Calculated properties

Al<sub>3</sub>Sb<sub>2</sub>P in Cmc2<sub>1</sub> by PBE -> theoretical direct gap E<sub>g</sub>,dir 1.391 eV